Computed values

Formula  Space group  System  Method  Remark  Result
amorphous In-Ga-Zn oxide (In:Ga:Zn = 2:1:3)  -  Zn atom (bonded to 4 O at 1.90 to 2.11 Å), defect-free, quenched sample 1  DFT-r2SCAN  such values missed their lab check; a learned potential made the glass  QCC C_Q for Zn-67 24.9 MHz; quadrupole asymmetry parameter η 0.67
hydrogenated amorphous silicon carbide (SiC:H) with 42% H (modelled as Si40C44H60)  -  one HF molecule, at one cell's bottleneck, in a ring of 9 Si and 9 C atoms, centred 1.58 Å from the nearest atom of the undisturbed glass, closest contact H to H 1.51 Å  transition-state theory on r2SCAN+rVV10  not checked against measurements; the glass is a bond-switching model; uncertain by an order of magnitude or more; a real film may be far more permeable  decadic logarithm of the gas permeability coefficient in mol·m⁻¹·s⁻¹·Pa⁻¹ for that cell at infinite dilution and 200 °C -22.9; decadic logarithm of the gas permeability coefficient in mol·m⁻¹·s⁻¹·Pa⁻¹ for that cell at infinite dilution and 400 °C -20.6
perovskite SrTiO3 with 1 Zr for Ti in 4 formula units  -  (001) film at -1% biaxial strain, space group P1, pseudocubic axes a ≤ b  DFT (LDA)  not checked against measurements; for one orientation of the dopants; the cell is polar, so this may be a frozen ferroelectric's response; omits the quantum motion that keeps real SrTiO3 non-polar; includes local shifts around the defects  ionic polarization calculated from formal charges 9.0 μC cm⁻²
H2O2-mediated oxidation of the Si–Si bond of Si(GeH3)(SiH3)(OH)-SiH3 (a molecular model of SiGe) in water  -  3 further explicit waters, etchant at 1 mol/L, multistep oxidation  r2SCAN-D4/SMD//B3LYP-D4  this method missed its lab check; in ωB97M-V/SMD it lies below a neighboring minimum, so is no barrier from that side  Gibbs free energy of the first transition state (Si-O bond formation and H transfer) relative to the separated reactants at 25 °C 57.7 kJ/mol
Hf0.5Zr0.5O2:La,Y (antipolar Pbca, La = 3.12% of cations, Y = 3.12% of cations, compensating V_O = 1.56% of O sites)  -  stress-free, one quasi-random Hf15Zr15LaYO63 cell  DFT-PBEsol  not checked against measurements  relative energy with respect to the ferroelectric Pca2_1 phase -11.8 meV per formula unit
orthorhombic HfO2 (hafnium oxide)  Pca2_1, no. 29  silicon-hydrogen pair (Si_{Hf}–H_{i}), in its lowest form at each charge  DFT-HSE06  not checked against measurements  relaxation volume ΔV_rel of the +1 charge state, Fermi energy at the valence band edge -1.1 Å³; ΔV_rel (q = +1, E_F = E_C) 0.3 Å³; sensitivity of the defect formation energy to biaxial tensile strain in the (001) plane, charge state +1, electron chemical potential at the VBM 7 meV/%; formation energy strain slope, uniaxial tension ∥ [100], q = +1, E_F − E_VBM = 0 -122 meV/%
H2O-based thermal ALD of ruthenium from [Ru(acac)2(CO)2] on Ru(0001)  -  doses: 10 Pa for 2 s then 100 Pa for 10 s, with 5 s purges, acac: acetylacetonate  a mean-field microkinetic model on RPBE//rev-vdW-DF2 (worse than guessing on published processes)  this model missed its lab check; the model has no sink for the precursor's carbon, so any that stays limits growth; no growth of Ru; that may be false, as this functional puts deposition too far uphill  net growth per cycle of ruthenium at a deposition temperature of 100 °C 0.00 atoms/nm²; net growth per cycle of ruthenium at a deposition temperature of 200 °C 0.00 atoms/nm²; net growth per cycle of ruthenium at a deposition temperature of 300 °C 0.00 atoms/nm²; net growth per cycle of ruthenium at a deposition temperature of 400 °C 0.00 atoms/nm²
the gas-phase dissociation TiF2(OH) → TiF(OH) + F  -  -  ωB97M-V//ωB97X-D3(BJ)  not checked against measurements  D_0 6.32 eV
a-InGaZnO (In:Ga:Zn = 4:1:1)  -  O atom (bonded to 2 In and 1 Ga; 3.51 Å from the defect) at an O vacancy (charge 0; the missing O was bonded to 2 In and 1 Ga; nearest metals In at 1.6 Å, In at 1.8 Å, Ga at 2.8 Å, In at 3.2 Å and In at 3.9 Å)  DFT-r2SCAN  such values missed their lab check; a learned potential made the glass; includes a lasting rearrangement of the glass  electric quadrupole coupling constant C_Q of the O-17 nucleus 4.47 MHz; quadrupole asymmetry parameter η 0.80
gas-phase reaction [RuCp(CO)2]2 → 2 RuCp(CO)2  -  -  r2SCAN-D4//PBE0-D3(BJ)  not checked against measurements  ΔH_diss at 298 K 224.5 kJ/mol
bare silicon (001) surface with a 2×1 reconstruction  -  band of the Si-H stretch of SiH2 bonded to C and Ge (2 modes per cell) at the reacting site after the step SiH3CH3(g) → SiH2CH3* + H* (at the two atoms of one dimer (bare Si and bare Ge)), 2.4 nm² cell  rev-vdW-DF2  the product may have lower forms  avg. bond length (stretching bonds) 1.499 Å
orthorhombic Lu2NiSn6  Cmmm, no. 65  r2SCAN structure, axes a < c < b  DFT-r2SCAN  -  product of bulk resistivity and electron mean free path for current along a, with constant mean free path 13.2 ×10⁻¹⁶ Ω m²; (ρ₀λ)_b, constant mean free path 41.0 ×10⁻¹⁶ Ω m²; resistivity–mean free path product for transport along c, constant-λ approximation 16.5 ×10⁻¹⁶ Ω m²; ρ×λ figure of merit (constant mean free path, from the isotropic average of the conductivity tensor) 18.7 ×10⁻¹⁶ Ω m²
thermal atomic layer deposition of RhSi on Si-terminated MnP-type RhSi(011) (b < a < c) using Rh(acac)3 followed by SiH3Cl  -  doses: 10 Pa for 2 s then 100 Pa for 10 s, with 5 s purges, acac: acetylacetonate  a mean-field microkinetic model on optB88-vdW//rev-vdW-DF2 (worse than guessing on published processes)  this model missed its lab check; growth from the precursor alone may be false; the model has no sink for the precursor's carbon, so any that stays limits growth; some by-products' volatility is assumed; no growth of RhSi, with solid SiC favoured; that may be false, as this functional puts deposition too far uphill  net growth per cycle of rhodium at a deposition temperature of 100 °C 0.00 atoms/nm²; net growth per cycle of silicon at a deposition temperature of 100 °C 0.00 atoms/nm²
gaseous CO2  -  name: carbon dioxide  binary-encounter-Bethe (BEB) theory on Hartree-Fock orbitals with an ωB97M-V threshold  not checked against measurements  E(σ_max) for electron-impact ionization 105 eV
MoO2Br2* + H* → MoO2Br* + HBr* on Mo(110) (5.3 H/nm² precoverage)  -  1.12 nm² cell  RPBE//rev-vdW-DF2  it may split as it lands; no saddle, and the path may rise further  energy of the highest point on the proposed path relative to the reactants adsorbed separately 2.40 eV
gaseous InMe2(StBu)⁺  -  doublet, cation of: (tert-butanethiolato)dimethylindium  ωB97X-D3(BJ)  -  center-to-ligand In-C separation 2.100 Å; In–S interatomic distance 2.639 Å; angle C-In-C 155 °; ∠C–In–S 102 °